With PET-OMat-S (machine-learned potential), we obtain for RbNa2Ce3S6 in C2/m a formation energy of -1.7 eV per atom.
Calculations on TaN in P-62m (+0.8% (0001) biaxial strain) with DFT-HSE06 (remark: without LO-TO splitting) yield a highest zone-center phonon of 693 cm⁻¹.
With DFT-r2SCAN, we obtain for ordered AlP0.25As0.25Sb0.5 in Amm2 a density of 3.744 g/cm³, a mean distance to the nearest neighbour of 2.493 Å, a lattice constant a of 4.153 Å, a lattice constant b of 8.302 Å, a lattice constant c of 11.77 Å and a mean distance from Al to its 4 nearest neighbours of 2.547 Å.
Calculations on Nb3SeTe8 in C2/m (+2.25% shear strain between [100] and [010]) with DFT (LDA) yield a calculated band gap of 0.0 eV.
With PET-MAD-S 1.6 (machine-learned potential), we obtain for Li5Cl4F in R-3m (remark: without LO-TO splitting) a highest zone-center phonon of 441 cm⁻¹.
Calculations on Mg3Pd2PtGa3 in P-62m with AM05 (remark: doubtful: it relaxed to a cell whose proportions differ from the given one's by over 8%) yield a density of states within about 0.2 eV of the Fermi level of 0.400 states/eV per atom.
Calculations on ordered Rb0.5K0.5Sr0.75Ca0.25Sb in Fmm2 with DFT-r2SCAN yield a mean distance from Sr to its 4 nearest neighbours of 3.304 Å.
Calculations on TiNb2Mo in Fm-3m with PET-OMAD-S (machine-learned potential) yield a shear modulus (Hill average) of 32.36 GPa, a Young's modulus (Hill average) of 90.93 GPa, an elastic constant C11 of 214.2 GPa, an elastic constant C12 of 131.7 GPa, an elastic constant C44 of 27.49 GPa and a Poisson's ratio (Hill average) of 0.405.
Calculations on La2Rh4FeNiB2 in I4/mmm with SevenNet-l3i5 (machine-learned potential) (remark: without LO-TO splitting) yield a highest zone-center phonon of 587 cm⁻¹.
Calculations on Sr2CdB2O6 in C2/m with DFT-r2SCAN yield a calculated band gap of 3.9 eV.
With r2SCAN+SOC, we obtain for La2Ni3Sn in P-6m2 a volume of 22 Å³ per atom.
Calculations on ZrPdGe2 in P4/nmm with SevenNet-l3i5 (machine-learned potential) (remark: without LO-TO splitting) yield a highest zone-center phonon of 207 cm⁻¹.